* delafossite copper scandium oxide (R3̄m): r²SCAN+rVV10 shear modulus μ 48 GPa, elastic modulus (E) 131 GPa
* Tl₃AgTe₂ (P2₁/c), (111) facet: r²SCAN+rVV10 E_surf 0.4 J m⁻²
* Pt₆Cu₅In (P2/m): DFT (r2SCAN) density 15.71 g cm⁻³, energy above the convex hull of competing phases 19 meV atom⁻¹, cohesive energy of the solid 4.91 eV per atom, total density of states (TDOS) at E_F 0.41 per eV per atom
* Cs₈Hg₇TcH₈F₄₈ (Cm): hybrid DFT (HSE06) calculated energy gap 0.0 eV
* Zn₃Ga₂Se₆ (C2), (102̄) facet: r²SCAN+rVV10 E_surf 0.6 J m⁻²
* elpasolite Cs2NaYBr6 (Fm-3m): hybrid DFT (HSE06) calculated energy gap 5.5 eV
* BaPtCuAl₅ (Imm2): DFT (r2SCAN) mean atomic volume 19 Å^3/atom
* ordered EuIn₁.₅Al₀.₅ (P3m1), (0001) facet: RPBE DFT-RPBE adsorption energy E_ad of molecularly adsorbed N₂ -0.31 eV
* ordered FeGe₀.₅Si₀.₅ (P4/mmm): DFT (r2SCAN) bulk modulus B 236 GPa
* Hf₂NbMn₈Al (P3m1), (101̄0) facet: DFT (r2SCAN) E_surf 2.0 J m⁻²
* Ba₂CdAs₂ (Cmc2₁), (011) facet: r²SCAN+rVV10 E_surf 0.7 J m⁻²
* SrSiF6 (R-3m): r²SCAN+U ΔSCF, scaled to measurement predicted lowest Ce³⁺ 4f → 5d excitation energy 5.51 eV
* La₇Cu₁₆ZnO₃₂ (P1), (100) facet: DFT (r2SCAN) E_surf 1.1 J m⁻²
* Y₂MoO₅ (Pnma), neutral vacant Mo site (Va(Mo)): r²SCAN+U M_tot(with vacancy) − M_tot(pristine) -6 Bohr magnetons
* Ca3NiPd (P21/m), (101) surface, no spin: DFT (r2SCAN) work function φ 2.6 eV
* wolframite-type manganese molybdate: hybrid DFT (HSE06) largest atom-resolved magnetic moment 4.15 Bohr magnetons, μ_0M 0.00 T, energy gain of the FM state over the most stable alternative spin configuration -13 meV per magnetic atom